First-principles data

At the PBEsol on r2SCAN+rVV10 geometries level, a short-circuited metal-insulator-metal stack (metal: Mo(110), insulator: wurtzite AlN(0001)) (6 cation layers thick, bcc Mo strained to match the film, abrupt interfaces, single domain) (remark: not checked against measurements; the film is so thin that its interfaces distort its middle) shows a normal component of the electric field within the film (negative if directed against the polarisation) of 4.9 MV/cm.
According to rev-vdW-DF2, CH3CH2CHC on Al-terminated gamma-TiAl(110) has a shortest C–Ti bond length between adsorbate and surface of 2.03 Å, a shortest C–Al bond length between adsorbate and surface of 2.11 Å and a maximum C-C bond length within the adsorbate of 1.53 Å.
According to DD-r2SCAN, a pair made of a vacant C site and a vacant C site (Va(C)–Va(C)) in 4H-silicon carbide (C_k–C_k site pair, M(q = +1) = 1 μ_B, M(q = 0) = 0 μ_B) (remark: from an extrapolated curve; such barriers missed their lab check, and real ones can be far lower) has a classical electron-capture energy barrier from the crossing of the configuration-coordinate curves, initial charge +1 of 0.57 eV and a classical hole capture barrier at charge 0 from the configuration coordinate diagram of 1.93 eV.
At the RPBE on r2SCAN geometries level, Mn diffusion by exchange with a vacancy in titanium carbide (#225) (substitutional on the C site, paired with V_C) (remark: not checked against measurements) shows an impurity–vacancy binding energy (positive if attractive) of 0.11 eV.
According to transition-state theory on rev-vdW-DF2//r2SCAN+rVV10, the reaction SiCl2(g) + H* → SiHCl2* (insertion in a surface bond) at a surface Si atom on biaxially strained H-covered Si(001)-(2×1), ε = +1.5% (2.44 nm² surface cell) (remark: not checked against measurements) has a log10 of the surface reaction rate constant in s⁻¹, starting from the adsorbed state, at 800 °C of 9.2 and a log10 of the surface reaction rate constant in s⁻¹, starting from the adsorbed state, at 1000 °C of 9.7.
At the HSE06 level, Cr-doped, O-deficient tetragonal Hf0.5Zr0.5O2 (P42/nmc) with Cr on 6.25% of cation sites and compensating vacancies on 1.56% of O sites (zero external stress, random alloy modelled by one Hf15Zr15Cr2O63 SQS) (remark: the same calculation in r2SCAN+rVV10 missed its lab check; the tetragonal cell is distorted, and is tetragonal only on average) shows an ε_r^S (static, mean) of 33.5, a smallest principal component of the clamped static dielectric tensor of 19.4, an intermediate principal component of the static permittivity tensor (clamped) of 36.7 and a highest principal static relative permittivity at constant strain of 44.4.
At the scalar-relativistic r2SCAN level, an isolated neutral He–Be atom pair (pair energy minus the sum of the isolated-atom energies, lowest state found) (remark: not checked against measurements) shows a pair interaction energy at an interatomic distance of 0.05 Å of 1801.6 eV, a pair interaction energy at an interatomic distance of 0.07 Å of 1173.5 eV, a pair interaction energy at an interatomic distance of 0.1 Å of 724.2 eV, a pair interaction energy at an interatomic distance of 0.125 Å of 527.8 eV, a pair interaction energy at an interatomic distance of 0.15 Å of 404.1 eV and a pair interaction energy at an interatomic distance of 0.2 Å of 260.4 eV.
At the r2SCAN+rVV10 level, an unsupported 16-cation-layer slab model of the rutile (P42/mnm) TiO2 (001) surface (before adsorption) (remark: not checked against measurements) shows a mean cation–anion bond length in cation layer 1 (numbered from the surface, average of the two faces) of 1.820 Å, a mean cation–anion bond length in cation layer 2 (numbered from the surface, average of the two faces) of 1.929 Å, a mean cation–anion bond length in cation layer 3 (numbered from the surface, average of the two faces) of 1.924 Å, a mean cation–anion bond length in cation layer 4 (numbered from the surface, average of the two faces) of 1.942 Å, a mean cation–anion bond length in cation layer 5 (numbered from the surface, average of the two faces) of 1.940 Å and a mean cation–anion bond length in cation layer 6 (numbered from the surface, average of the two faces) of 1.947 Å.
At the optB88-vdW//rev-vdW-DF2 level, SiF2I2(ads) → SiFI2(ads) + F(ads) on Si-terminated NiSi2(111) (remark: not checked against measurements) shows an energy change of the surface reaction, each species adsorbed on its own of -0.88 eV.
At the r2SCAN+rVV10//rev-vdW-DF2 level, the reaction SiF2I* → SiFI* + F* on Si-terminated C54-TiSi2(111) (remark: not checked against measurements) shows an energy change of the surface reaction, each species adsorbed on its own of 0.46 eV.
According to LAK, La2Ni5C3 (#127) (at the r2SCAN equilibrium geometry) has a ballistic-limit conductance per cross-sectional area, current crossing the (001) plane of 0.0895 ×10¹⁵ S/m², a ballistic-limit conductance per cross-sectional area, current crossing the (100) plane of 0.0846 ×10¹⁵ S/m², a ballistic-limit conductance per cross-sectional area, current crossing the (110) plane of 0.0781 ×10¹⁵ S/m², a ballistic-limit conductance per cross-sectional area, current crossing the (101) plane of 0.0921 ×10¹⁵ S/m² and a ballistic-limit conductance per cross-sectional area, current crossing the (111) plane of 0.0912 ×10¹⁵ S/m².
At the r2SCAN+rVV10 level, the removal of one surface atom as SiF(g) on initially bare Si0.5Ge0.5(100), with buckled dimers (p(2×2)), after adsorbing 3.3 F per nm² (1.23 nm² surface cell) (remark: not checked against measurements; an upper bound; one random arrangement of the alloy) shows a lowest removal energy found among the sites, with any ligands supplied by the surface of 4.83 eV.